Calculated properties

## orthorhombic Hg2CdSeS2 (space group Cmc21)
r2SCAN results
compression modulus: 56 GPa

## hexagonal NdAg2Zn3 (space group P6/mmm)
r2SCAN results
compression modulus: 90 GPa

## cubic Sc16Cu32Ga15As (space group Im-3m)
r2SCAN results
compression modulus: 119 GPa

## rhombohedral Bi2SbSe (space group R-3m)
r²SCAN+rVV10 results
compression modulus: 61 GPa

## LiCaAlF6 (space group P-31c)
r2SCAN results
compression modulus: 75 GPa

## triclinic Ga15MoSe40 (space group P1)
r²SCAN+rVV10 results
compression modulus: 19 GPa

## monoclinic KCuHfTe3 (space group P21/m)
r²SCAN+rVV10 results
compression modulus: 30 GPa

## tetragonal RbAlO2 (rubidium aluminate) (space group I-42d)
r2SCAN results
compression modulus: 76 GPa